Q: What does r2SCAN+U give for szmikite (MnSO₄·H₂O)?
A: The shear modulus of elasticity is 21 GPa and the Young's modulus is 55 GPa.

Task: estimate the r2SCAN+rVV10 result for Zn₉Be₂Mn₂As₂Te₁₀ in P4₂/nmc, No. 137.
Answer: shear modulus of elasticity 29 GPa and Young's modulus 73 GPa

Task: estimate the r2SCAN+rVV10 result for CsKP2 in P212121.
Answer: shear modulus of elasticity 6 GPa and Young's modulus 16 GPa

Task: estimate the DFT (r2SCAN) result for Nb₂V₄InSn in Pmmn, No. 59.
Answer: shear modulus of elasticity 76 GPa and Young's modulus 190 GPa